Calculated properties

With r2SCAN meta-GGA, we obtain for a Ga atom (bonded to 4 O; 3.80 Å from the defect) at an O vacancy holding one H (charge -1; as H on metal; the missing O was bonded to 2 Ga and 1 Zn; nearest metals Ga at 1.5 Å, Ga at 1.6 Å, Zn at 2.0 Å, Ga at 3.5 Å and Zn at 3.5 Å) in a-In–Ga–Zn–O with cation ratio In:Ga:Zn = 1:3:2 (remark: such values missed their lab check; a learned potential made the glass; metals trap two of the electrons, and in HSE06 such forms are almost never as stable as charge +1) a C_Q (e²qQ/h) of ⁷¹Ga of -14.6 MHz and a quadrupolar asymmetry of 0.67. Calculations on a recoiling As atom in InGaAs$_{2}$ (CuAu-type ordered zinc blende, 2 Ga + 2 In nearest neighbours, 144-atom supercell, 0 K, PKA along [1 -0.03 0.14], 47° from the nearest bond, impact parameter 1.8 Å to the Ga atom 4.5 Å ahead along the path, single trajectory at E$_{PKA}$ = 11.9 eV) with PBEsol on r2SCAN geometries (remark: not checked against measurements) yield a stored defect energy after relaxation of 4.84 eV.